* Ti3SeCl7 [P3]: r2SCAN+U+rVV10 average titanium spin moment with its induced spin polarisation included 1 μ_B
* lithium gallium ruthenium oxide (Li4GaRuO6) [C2]: r2SCAN meta-GGA average ruthenium spin moment with its induced spin polarisation included 3 μ_B
* lanthanum cobalt tin oxide (La2CoSnO6) [P2_1/c]: r2SCAN+U average cobalt spin moment with its induced spin polarisation included 3 μ_B
* AgPdInF6 [P42nm]: r2SCAN meta-GGA average palladium spin moment with its induced spin polarisation included 2 μ_B
* copper magnesium oxide (CuMgO2) [I4_1/amd]: r2SCAN+U average copper spin moment with its induced spin polarisation included 1 μ_B
* iron titanium fluoride (FeTiF6) [Immm]: r2SCAN+U average iron spin moment with its induced spin polarisation included 4 μ_B
* antifluorite K2ReBr6 [Fm-3m]: r2SCAN+rVV10 average rhenium spin moment with its induced spin polarisation included 3 μ_B
* Li2Ni3SbO8 [R-3]: r2SCAN+U average nickel spin moment with its induced spin polarisation included 1 μ_B
* YCr(PO4)2 [P-3m1]: r2SCAN+U average chromium spin moment with its induced spin polarisation included 3 μ_B
* La2CoNi3 intermetallic [R-3m]: r2SCAN meta-GGA (remark: With all its spins parallel, the crystal lies 32 meV per spin above this order in r2SCAN, which is far more than in the model. So its spins don't follow the model, and none of these values can be relied on) average cobalt spin moment with its induced spin polarisation included 0.99 μ_B
* MgNi4Ag intermetallic [F-43m]: r2SCAN meta-GGA average nickel spin moment with its induced spin polarisation included 0.42 μ_B
* CaW2O2(PO4)2 [Fddd]: r2SCAN+U average tungsten spin moment with its induced spin polarisation included 2 μ_B
* CoSc2O4 [Fd-3m]: r2SCAN+U average cobalt spin moment with its induced spin polarisation included 3 μ_B
* NdMnAsO [P4/nmm]: r2SCAN meta-GGA average manganese spin moment with its induced spin polarisation included 4.3 μ_B
* thallium iron selenide (TlFeSe2) [C2/m]: r2SCAN meta-GGA average iron spin moment with its induced spin polarisation included 3.96 μ_B
* barium copper iridium oxide (BaCuIrO6) [C2]: r2SCAN meta-GGA average iridium spin moment with its induced spin polarisation included 2 μ_B